the gas-phase abstraction reaction of WOF₄ with GeH₃ to give WOF₃ and GeH₃F was studied in CCSD(T)//ωB97X-D3(BJ) (remark: the same calculation in ωB97M-V missed its lab check on activation energies; strong spin-orbit coupling is left out; its basis overbinds saddles with such heavy atoms, so the barrier is probably too low), where its activation enthalpy at 298 K relative to the separated reactants on the doublet surface equals 36.6 kJ/mol.
the protonolysis reaction RuF₅(g) + H₂O₂(g) → Ru(OOH)F₄(g) + HF(g) was studied in PBE0-D3(BJ)//ωB97X-D3(BJ) (ωB97X-V for some structures) (remark: the same calculation in ωB97M-V missed its lab check on activation energies), where its ΔH‡(298 K) from separated reactants on the quartet surface equals -15.0 kJ/mol.
Within PW6B95-D3(BJ)//ωB97X-D3(BJ), the exchange reaction SnH₃Cl(g) + BH₃(g) → SnH₄(g) + BH₂Cl(g) (remark: not checked against measurements) is found to have an activation enthalpy at 298 K relative to the separated reactants on the singlet surface of -7.1 kJ/mol.
Within PW6B95-D3(BJ)//ωB97X-D3(BJ), the gas-phase protolysis of Rh(hfac)(CO)₂ by HI to RhI(CO)₂ + H(hfac) (Hhfac: hexafluoroacetylacetone (enol), hfac: hexafluoroacetylacetonate) (remark: the same calculation in ωB97M-V missed its lab check on activation energies) is found to have an activation enthalpy at 298 K relative to the separated reactants on the singlet surface of 59.5 kJ/mol.
the vapor-phase abstraction reaction of Si(CH₃)₄ with hydrogen atoms producing Si(CH₂)(CH₃)₃ and H₂ was studied in CCSD(T)//ωB97X-D3(BJ) (remark: the same calculation in ωB97M-V missed its lab check on activation energies), where its activation enthalpy at 298 K relative to the separated reactants on the doublet surface equals 37.0 kJ/mol.
the vapor-phase abstraction reaction of Hf(CH₃O)₄ with fluorine atoms producing Hf(CH₃O)₃(HCHO) and HF was studied in ωB97M-V//ωB97X-D3(BJ) (remark: this method missed its lab check on activation energies; the saddle lies below the separated products), where its activation enthalpy at 298 K relative to the separated reactants on the doublet surface equals -180.4 kJ/mol.
Within PW6B95-D3(BJ)//ωB97X-D3(BJ), the exchange reaction VOCl₃(g) + SiH₂I₂(g) → VOCl₂I(g) + SiH₂ClI(g) (remark: not checked against measurements) is found to have an activation enthalpy at 298 K relative to the separated reactants on the singlet surface of 82.5 kJ/mol.
the gas-phase protolysis Nb((CH3)3CN)(N(CH3)2)3 + (CH3)2NNH2 → Nb(CH3N(CH3)NH)((CH3)3CN)(N(CH3)2)2 + HN(CH3)2 was studied in PBE0-D3(BJ)//ωB97X-D3(BJ) (remark: the same calculation in ωB97M-V missed its lab check on activation energies), where its activation enthalpy at 298 K relative to the separated reactants on the singlet surface equals 14.5 kJ/mol.
the gas-phase protolysis TiCl4 + CH3SH → Ti(CH3S)Cl3 + HCl was studied in r2SCAN-D4//ωB97X-D3(BJ) (remark: the same calculation in ωB97M-V missed its lab check on activation energies), where its activation enthalpy at 298 K relative to the separated reactants on the singlet surface equals 57.3 kJ/mol.
V(N(CH₃)₂)4(g) + N₂H₄(g) → V(N(CH₃)₂)3(NH₂NH)(g) + HN(CH₃)₂(g) was studied in r2SCAN-D4//ωB97X-D3(BJ) (remark: the same calculation in ωB97M-V missed its lab check on activation energies; part of the path wasn't followed, so the barrier may be higher), where its activation enthalpy at 298 K relative to the separated reactants on the doublet surface equals 49.0 kJ/mol.
Within PBE0-D3(BJ)//ωB97X-D3(BJ), the gas-phase ligand exchange RuOF₄ + CH₃CH(CH₃)OH → RuO(CH₃CH(CH₃)O)F₃ + HF (remark: the same calculation in ωB97M-V missed its lab check on activation energies) is found to have an activation enthalpy at 298 K relative to the separated reactants on the singlet surface of -17.0 kJ/mol.
Within r2SCAN-D4//ωB97X-D3(BJ) (ωB97X-V for some structures), the reaction WOF₄(g) + SiHCl₃(g) → WO(SiCl₃)F₃(g) + HF(g) (remark: not checked against measurements) is found to have an activation enthalpy at 298 K relative to the separated reactants on the singlet surface of 191.1 kJ/mol.
Within PW6B95-D3(BJ)//ωB97X-D3(BJ), the protonolysis reaction SiHCl₃(g) + CH₃C(O)OH(g) → SiCl₃OC(CH₃)(O)(g) + H₂(g) (remark: the same calculation in ωB97M-V missed its lab check on activation energies) is found to have an activation enthalpy at 298 K relative to the separated reactants on the singlet surface of 77.5 kJ/mol.
Within PBE0-D3(BJ)//ωB97X-D3(BJ), the protonolysis reaction MoO(OH)₃Cl(g) + H₂O(g) → MoO(OH)₄(g) + HCl(g) (remark: the same calculation in ωB97M-V missed its lab check on activation energies; the saddle lies below the separated products) is found to have an activation enthalpy at 298 K relative to the separated reactants on the singlet surface of 1.5 kJ/mol.
Within PW6B95-D3(BJ)//ωB97X-D3(BJ), the gas-phase protolysis Ru(MeCp)2 + HI → Ru(MeCp)I + MeCpH (MeCpH: 1-methylcyclopentadiene) (remark: the same calculation in ωB97M-V missed its lab check on activation energies; the saddle lies below the separated products) is found to have an activation enthalpy at 298 K relative to the separated reactants on the singlet surface of 98.1 kJ/mol.
Within PBE0-D3(BJ)//ωB97X-D3(BJ), the exchange reaction SiHCl₃(g) + SiF₄(g) → SiHCl₂F(g) + SiClF₃(g) (remark: not checked against measurements) is found to have an activation enthalpy at 298 K relative to the separated reactants on the singlet surface of 157.6 kJ/mol.